First-principles data

1. sublimation Ga2(C6H14NO)2(Me)4(s) → Ga2(C6H14NO)2(Me)4(g) (C6H14NO has SMILES CC(C)N([O-])C(C)C), hypothetical molecular crystal isostructural with the Al analogue, space group P-1, 1 f.u. per primitive cell: rev-vdW-DF2 (remark: this method missed its lab check on differences between like compounds; probably too high, as the crystal has no thermal expansion or disorder) entropy change from crystal to vapour at 298 K and a pressure of 1 bar 244 J/(mol K)
2. solid Ti(C15H39N4Si3)(NHtBu) (C15H39N4Si3 has SMILES C[Si](C)(C)[N-]CCN(CC[N-][Si](C)(C)C)CC[N-][Si](C)(C)C), molecular crystal, space group Cc, 2 formula units per primitive cell, hypothetical packing copied from the Zr analogue, an ordered model of a disordered crystal: rev-vdW-DF2 (remark: this method missed its lab check on differences between like compounds; probably too high, as the crystal has no thermal expansion or disorder) entropy change from crystal to vapour at 298 K and a pressure of 1 bar 237 J/(mol K)
3. sublimation 1/2 Al2(C8H15N2)2(Et)4(s) → AlC12H25N2(g) (C8H15N2 has SMILES CCC(C)N=C1CCC[N-]1), molecular solid crystallizing in P21/c, primitive cell containing 2 formula units: rev-vdW-DF2 (remark: this method missed its lab check on differences between like compounds; probably too high, as the crystal has no thermal expansion or disorder) entropy change from crystal to vapour at 298 K and a pressure of 1 bar 268 J/(mol K)
4. solid Hf(C6H10NO)2(NEt2)2 (C6H10NO has SMILES CN=C(C)C=C(C)[O-]), molecular solid, C2/c, 2 f.u. per primitive cell, assumed isostructural with the zirconium analogue: rev-vdW-DF2 (remark: this method missed its lab check on differences between like compounds; probably too high, as the crystal has no thermal expansion or disorder) entropy change from crystal to vapour at 298 K and a pressure of 1 bar 259 J/(mol K)
5. crystalline V(C$_5$H$_5$)$_2$F, molecular solid crystallizing in P2/c, primitive cell containing 4 formula units: rev-vdW-DF2 (remark: this method missed its lab check on differences between like compounds; probably too high, as the crystal has no thermal expansion or disorder) entropy change from crystal to vapour at 298 K and a pressure of 1 bar 204 J/(mol K)
6. solid Fe(C5H4Cl)2 (C5H4Cl has SMILES Clc1cc[cH-]c1), molecular solid crystallizing in C2/c, primitive cell containing 2 formula units: rev-vdW-DF2 (remark: this method missed its lab check on differences between like compounds; probably too high, as the crystal has no thermal expansion or disorder) entropy change from crystal to vapour at 298 K and a pressure of 1 bar 208 J/(mol K)
7. sublimation Al2(NHtBu)2(NMe2)4(s) → Al2(NHtBu)2(NMe2)4(g), molecular solid crystallizing in P21/c, primitive cell containing 2 formula units: rev-vdW-DF2 (remark: this method missed its lab check on differences between like compounds; probably too high, as the crystal has no thermal expansion or disorder) entropy change from crystal to vapour at 298 K and a pressure of 1 bar 244 J/(mol K)